Computed values

the cleavage of the Ge–O bond by aqueous OH⁻ in the Ge(OH)-OGeOH cluster model of GeO (3 further explicit waters, etchant at 1 mol/L, associative path) was studied in PBE0-D3(BJ)/SMD//B3LYP-D4 (remark: this method missed its lab check), where its Gibbs free energy of association of the separated reactants into the reactant complex at 25 °C equals 13.8 kJ/mol, its G(TS1) − G(separated reactants) for Ge–O bond formation with H transfer at 25 °C equals 13.7 kJ/mol, its free-energy difference at 25 °C (first intermediate, an adduct, minus separated reactants) equals -51.0 kJ/mol, its Gibbs free energy change from the isolated reactants to the second transition state (involving 2 H transfers) at 25 °C equals -0.4 kJ/mol, its Gibbs energy ΔG of the 2nd intermediate (addition complex) relative to the infinitely separated reactants at 25 °C equals -8.6 kJ/mol and its ΔG(TS3, Ge–O cleavage) vs. separated reactants at 25 °C equals 19.0 kJ/mol. Pb-substituted 3C-SiC (F-43m) at a doping level of 3.0×10²¹ atoms/cm³ (6.25% of C lattice positions) (periodic array of neutral dopants, at the undoped r2SCAN lattice, no spin-orbit coupling) was studied in HSE06 on r²SCAN geometries (remark: not checked against measurements; the doped cell is a semimetal), where its conduction band velocity normalized to the undoped band's at the level one electron per dopant would reach (corrected for the dopant array's band folding) equals 1.04, its spectral weight of the unfolded conduction band at the level corresponding to one electron per dopant equals 73 %, its proportion of conduction-band wavefunction weight on Pb sites at E_F assuming one electron per dopant equals 10 % and its wavefunction weight of the undoped conduction band on the replaced atom, at the nominal Fermi level for one electron per impurity atom equals 1.5 %. The point defect Cr_La in hexagonal La2O3 (P-3m1, no. 164) (net spin 1 μB at charge +4 and 0 μB at charge +3) was studied in DD-r²SCAN (remark: an unsure charge correction; the host also self-traps holes; such barriers missed their lab check, and real ones can be far lower), where its classical h⁺ capture barrier (CCD curve crossing, q_initial = +3) equals 0.01 eV and its activation barrier for capture of a hole at charge +3, Marcus model equals 0.01 eV. polar orthorhombic (Pca21) Hf0.5Zr0.5O2 with Sn on 6.25% of the cation sites ((001) film at 0% biaxial strain, one quasi-random Hf15Zr15Sn2O64 cell, uniform polarization reversal with oxygen crossing the cation planes, through Pbcm) was studied in LDA (remark: the same calculation in r2SCAN+rVV10 missed its lab check; real films switch at far lower fields), where its ideal coercive field from the steepest point of the switching energy profile, forward equals 16.0 MV/cm and its intrinsic coercive field from the maximum slope of the switching path, backward equals 16.0 MV/cm. Ta on Hf's site next to Y on Hf's site in HfO2 (Pca21) (charge -1, spin 1/2, about C1 symmetry, nucleus: Ta with 7 O at 1.95 to 2.29 Å, part of the defect and with the most spin) was studied in r²SCAN on HSE06 geometries (remark: transition-metal guests' couplings missed their lab check; the electron may be partly the host's own; the orbital term is left out, and may be large; the isotropic part lacks core polarization; in a test radical the isotropic part was over 25% off the all-electron value), where its dipolar hyperfine coupling constant of ¹⁸¹Ta (T in A∥ = a_iso + 2T) equals -63.2 MHz. Al(CH3)3* → Al(CH3)2* + CH3* on the (001) face of θ-CuAl2, Al-terminated, with 2.2 hfac nm⁻² preadsorbed (1.83 nm² cell, hfac: hexafluoroacetylacetonate) was studied in rev-vdW-DF2 (remark: this method missed its lab check on clean surfaces' barriers; the layer rearranges into a lower form than its reference; the surface itself rearranges; the layer has a lower arrangement that the search missed; counts from the reactant's rearranged layer; the search may have missed a lower arrangement of the layer), where its reverse activation barrier from the separately adsorbed products equals 1.01 eV. Within HSE06, a vanadium-for-titanium substitution in rutile TiO2 (charge -1, spin 1, about D2h symmetry, nucleus: V with 6 O at 2.00 to 2.01 Å, part of the defect and with the most spin) (remark: transition-metal guests' couplings missed their lab check; the orbital term is left out, and may be large) is found to have an isotropic ⁵¹V hyperfine coupling constant of -122 MHz and an axial anisotropy (A_∥ − A_iso)/2 of the ⁵¹V hyperfine tensor of 30.8 MHz. Within HSE06 on r²SCAN geometries, a Zn atom (bonded to 4 O; 3.38 Å from the defect) at interstitial H (charge -1; as a hydroxyl; nearest metals Zn at 2.3 Å, Zn at 2.5 Å, Zn at 2.8 Å, Zn at 3.0 Å and Zn at 3.4 Å) in amorphous Ga-Zn oxide (Ga:Zn = 1:5) (remark: such values missed their lab check; a learned potential made the glass; metals trap two of the electrons, and in HSE06 such forms are almost never as stable as charge +1; includes a lasting rearrangement of the glass) is found to have a ⁶⁷Zn C_Q of 46.7 MHz.